Computed values

Formula & Symmetry & Functional & Result \\
\hline
I$_2$O$_5$ & No. 60 & HSE06 & computed band-gap energy 3.8 eV \\
Ca$_3$Sn$_{12}$(BO$_3$)$_{10}$ & No. 2 & r2SCAN & computed E$_P$ at the smallest direct gap 0.00 eV \\
AsO$_2$ & No. 62 & r2SCAN & computed E$_P$ at the smallest direct gap 0.25 eV \\
Nb3Sb & Pm-3n & r2SCAN & ΔH$_f$ -0.4 eV per atom \\